Calculated properties

α-Ga2O3, arsenic dopant on a gallium site (As(Ga)), uncharged defects, concentration 1×10^20 cm^-3
functional: r2SCAN + T-matrix and Boltzmann transport
remark: this method missed its lab check
mean phonon-defect scattering rate (1.5 THz): 2.0 ns⁻¹
mean phonon-defect scattering rate (2 THz): 10 ns⁻¹
mean phonon-defect scattering rate (3 THz): 140 ns⁻¹
mean phonon-defect scattering rate (4 THz): 80 ns⁻¹
mean phonon-defect scattering rate (6 THz): 40 ns⁻¹
mean phonon-defect scattering rate (8 THz): 59 ns⁻¹